Calculated properties

F4Pd in Fdd2, +1.6% isotropic strain within the (001) plane by DFT-PBEsol (remark: doubtful) -> low-frequency dielectric constant 6.0
Al5As4In2P3 in R3m, -4.5% [0001] uniaxial strain by DFT-r2SCAN -> low-frequency dielectric constant 10.6
Co4P4SeS3 in R3, +1.2% biaxial strain in the (10-10) plane by DFT-PBEsol -> low-frequency dielectric constant 27.9
Ga2HfMgO6 in R3 by r²SCAN+D3(BJ) -> low-frequency dielectric constant 14.6